* V_O near the a-SiO2/a-InGaZnO4 interface, a-InGaZnO4 side, 4.3 Å from interface 2, site with 4 Zn nearest neighbors: TASK (remark: one site in one model; a nearby site is lower; a lower state of another sort isn't counted; includes a wider rearrangement of the stack; not converged with the cell's size; a lower structure may be missing; the same calculation in HSE06 missed its lab check) effective U for charge state +1 -0.75 eV
* amorphous TiO2 with 4.1 OH per nm², HfCl4 adsorbed on a full inhibitor layer of trimethoxy(propyl)silane (bound by Si(nPr)(OMe)3 + H* → SiC5H13O2* + CH4O; 2.0 per nm²), 1.46 nm² cell, gas at 10 Pa: transition-state theory on r²SCAN+rVV10 (remark: not checked against measurements; it binds more strongly between the inhibitors; one patch of a glass that a learned potential made; with estimated vibrations) log10(equilibrium coverage) of the molecularly adsorbed species at 250 °C, as a fraction of sites and with reactions neglected -0.7
* AlH3F* → AlH2F* + H* on W(110): rev-vdW-DF2 stretched Al-H bond length in the TS geometry (bond breaking) 1.94 Å, magnitude of the imaginary frequency at the transition state in the rigid-slab approximation 295 cm^-1, net Bader charge on the adsorbate in the activated complex -0.42 e, zero-point energy correction to the forward activation energy -0.05 eV
* Al3Ir (P63/mmc, hexagonal), N at an interstitial site: RPBE + defect scattering theory (remark: not checked against measurements; the lattice has imaginary phonons in one or more functionals; may not be converged with the cell's size) isotropic average of the dilute-limit defect resistivity per at.% 33.7 μΩ cm per at.%
* In-Ga-Zn oxide (amorphous, 1:3:6 metal atomic ratio), O atom (bonded to 2 In and 2 Zn at 2.00 to 2.27 Å), quenched, defect-free, sample ID 2: DFT (r2SCAN) (remark: such values missed their lab check; a learned potential made the glass; the sign means little, as η is near 1) C_Q (e²qQ/h) of ¹⁷O -1.92 MHz, quadrupolar asymmetry parameter ηQ 0.99
* F-covered Mo(100) at a coverage of 10.1 F atoms/nm², starting from the clean surface, 0.79 nm² supercell: r²SCAN+rVV10 (remark: from a provisional projection; r2SCAN+rVV10's magnetism here may be an artefact) arithmetic mean of the F-Mo ICOHP over added F atoms bonded to 2 Mo -2.75 eV, ⟨ICOBI⟩(F–Mo), added F, CN_Mo = 2 0.31
* cyclo[C(CHCH3)CHCHCHCH]* on Ir(211): optB88-vdW//rev-vdW-DF2 (remark: the same calculation in rev-vdW-DF2 missed its lab check) adsorption energy, with more negative values meaning stronger binding -3.80 eV, formation energy relative to CH4(g) and H2(g) 4.42 eV
* wz-Al0.75Sc0.25N with Hf and compensating vacancies on 6.25% and 2.08% of the cation lattice sites, respectively, (0001) film, equibiaxial strain 0%, one SQS realization, cell contents Al32Sc12Hf3N48: DFT (PBEsol) (remark: the same calculation in HSE06 missed its lab check) calculated energy gap (counting any defect levels) 2.48 eV
* H2O* on TiSi2(131) (C54 phase, Si/Ti termination, cell with a < b < c): r²SCAN+rVV10//rev-vdW-DF2 (remark: the same calculation in rev-vdW-DF2 missed its lab check) adsorption energy, with more negative values meaning stronger binding -1.25 eV
* Ni2Si (Pnma, orthorhombic), Cu dopant on a Ni site, 4c Ni position, closest atom Si at 2.32 Å: RPBE + defect scattering theory (remark: not checked against measurements) isotropic average of the dilute-limit defect resistivity per at.% 3.10 μΩ cm per at.%
* a-Si3N4 with 4.3 NH2/nm² and 4.3 NH/nm², reaction N-H* + Si(nPr)(OMe)3 → N-Si(nPr)(OMe)2* + MeOH (Si(nPr)(OMe)3 = trimethoxy(propyl)silane), 1.16 nm² surface unit cell, gas-phase pressure of 10 Pa: transition-state theory on ωB97M-V//r²SCAN+rVV10 (remark: r2SCAN+rVV10 missed its lab check on sticking probabilities; its edge-sharing tetrahedra may be unusually reactive; one patch of a glass that a learned potential made; the slab has a lower form) base-10 logarithm of the per-site net rate in s⁻¹ at 150 °C, assuming no competing reactions -10.5, base-10 logarithm of the per-site net rate in s⁻¹ at 250 °C, assuming no competing reactions -9.4, base-10 logarithm of the per-site net rate in s⁻¹ at 350 °C, assuming no competing reactions -8.6, base-10 logarithm of the per-site net rate in s⁻¹ at 450 °C, assuming no competing reactions -8.0
* aqueous cleavage of the Si-O bond of Si(OH)-O at a bridgehead of the cage Si(OSiH2O)3SiH (a cluster model of SiO2) by H3PO4, 3 extra explicit H2O, [etchant] = 1 M, associative pathway: ωB97M-V/SMD//B3LYP-D4 (remark: this method missed its lab check) complexation free energy at 25 °C (reactant complex minus separated reactants) 19.7 kJ mol⁻¹, Gibbs free energy of the first transition state (Si-O bond formation) relative to the separated reactants at 25 °C 60.1 kJ mol⁻¹, Gibbs free energy of the intermediate (adduct) relative to the separated reactants at 25 °C 53.2 kJ mol⁻¹, free energy of the second transition state (Si–O bond breaking and hydrogen transfer) with respect to the isolated reactants at 25 °C 72.6 kJ mol⁻¹, G(product complex) − G(separated reactants) at 25 °C 22.1 kJ mol⁻¹
* pair of neutral P and Tc atoms in vacuum, head-on approach along the lowest potential curve found, at the stated c.m. energy: scalar-relativistic CCSD(T) (remark: not checked against measurements) r_min at 1000 eV 0.532 Å, r_min at 3000 eV 0.3615 Å
* the aqueous half-reaction [RuOF4(H2O)] + 2 H⁺ + 2 e⁻ ⇌ [RuF4(H2O)2]: PBE0-D3(BJ)/SMD//B3LYP-D4 with no outer waters (remark: the same calculation in ωB97M-V/SMD missed its lab check; the method's mean absolute error on like measurements is 0.38 V) standard electrode potential vs SHE 1.80 V
* zinc-blende AlAs (F-43m, cubic), Pd at an interstitial site: DFT (r2SCAN) palladium Bader net charge at a total defect charge of +1 -0.49 e, palladium Bader net charge at a total defect charge of 0 -0.64 e
* the gas-phase dissociation Ni(EtCp)⁺ → Ni⁺ + EtCp: ωB97M-V//ωB97X-D3(BJ) (remark: not checked against measurements; unsure, as CCSD(T) disagrees; a ground state's spin is unsure) ΔE of dissociation at 0 K 3.64 eV
* amorphous HfO2 with 6.7×10¹⁴ OH/cm², reaction O-H* + Hf(MeCp)2Me(OMe) → O-Hf(MeCp)2(OMe)* + CH4 (Hf(MeCp)2Me(OMe) = methoxo(methyl)bis(methylcyclopentadienyl)hafnium) at a full inhibitor layer of aniline (bound by aniline + OH* → C6H6N* + H2O; 4.2 per nm²), surface cell area 1.19 nm²: r²SCAN+rVV10 (remark: not checked against measurements; a surface atom is drawn up, over an unknown barrier; from a constrained structure, not a true saddle; one patch of a glass that a learned potential made) transition-state energy relative to the separated reactants 2.92 eV, surface reaction barrier starting from the adsorbed state 3.72 eV, ΔETS = ETS(with inhibitor) − ETS(without inhibitor), best site on each surface 3.54 eV
* initial complex of MoF6 with Al(CH3)2Cl on the gas-phase ligand-exchange pathway to MoClF5 + Al(CH3)2F, in the singlet electronic state: PBE0-D3(BJ)//ωB97X-D3(BJ) (remark: not checked against measurements) enthalpy minus the summed enthalpies of the isolated reactants, all at 298 K -22.8 kJ mol⁻¹
* bare Co(0001), Cl atom (bonded to Si, and to Co of the surface) of intact adsorbed SiMe3Cl, coverage 1.19 per nm²: r²SCAN ΔSCF on r²SCAN+rVV10 geometries (remark: its lab check passed, but had no case like this; at best metastable, as a reacted form is lower) Cl 2p3/2 BE (vs. EF, one-point calibration to experiment) 199.61 eV
* OH- and H-passivated Si(100)-(2×1) with one of each on every dimer and the OH groups lined up on a single side of the row, reaction O-H* + MoO2Cl2 → O-MoO2Cl* + HCl, 1.18 nm² surface unit cell, gas-phase pressure of 10 Pa: transition-state theory on HSE06-D3(BJ)//r²SCAN+rVV10 (remark: r2SCAN+rVV10 missed its lab check on sticking probabilities) Arrhenius activation energy for reaction from the adsorbed state (250 °C) 0.63 eV, decadic logarithm of the rate coefficient in s⁻¹ for reaction out of the adsorbed state at 250 °C 6.8, log10 of the reverse rate constant in s⁻¹ at 250 °C 10.4, log10 of the reaction probability at 250 °C -2.2
* gas-phase dissociation IrCp(CNMe) → IrCp + CNMe, CNMe: methyl isocyanide: B2GP-PLYP-D3(BJ)//ωB97X-D3(BJ) (remark: not checked against measurements; a ground state's spin is unsure) BDE(0 K) 3.10 eV
* Pt 4-atom cluster supported on TiN(111) with a complete O layer occupying the next layer of N sites: r²SCAN+rVV10 (remark: an idealized termination; this method missed its lab check; reactions weren't searched for, so a lower one may exist) energy of the configuration with broken surface bonds relative to the lowest-energy intact one -0.71 eV
* bare Ge(100) p(2×2) surface with tilted dimers, surface Ge atom (bonded to 3 Ge, and to Zn of the adsorbate; 0.4 Å below the adsorbate-free surface's top heavy atom) beside reacted ZnEt2 (split into C2H5Zn (on Ge) and C2H5 (on Ge)), surface coverage 0.78 nm⁻²: r²SCAN+rVV10 (remark: other products may be lower) d_min(Ge–Ge) 2.47 Å, maximum bond distance r_max(Ge–Ge) 2.50 Å, r(Ge_surf–Zn_ads) 2.36 Å
* amorphous SiO2 with 4.1×10¹⁴ OH/cm², (cyclopentadienyl)tris(dimethylamido)hafnium adsorbed on a full inhibitor layer of 2,2,6,6-tetramethyl-3,5-heptanedione (enol) (bound by Hthd + OH* → C11H19O2* + H2O; 1.4 per nm²), less one molecule per cell,, surface cell area 1.45 nm²: transition-state theory on rev-vdW-DF2//r²SCAN+rVV10 (remark: not checked against measurements; one patch of a glass that a learned potential made; the slab has a lower form; with estimated vibrations) molecular desorption activation energy from the local Arrhenius slope at 250 °C 0.81 eV, log10 of the molecular desorption rate constant in s⁻¹ at 150 °C 9.4, log10 of the molecular desorption rate constant in s⁻¹ at 250 °C 11.3, log10 of the molecular desorption rate constant in s⁻¹ at 350 °C 12.5